First-principles data

According to DFT-HSE06, orthorhombic HgTlF3 (#62) has a calculated minimum vertical gap between the valence and conduction bands of 2.51 eV.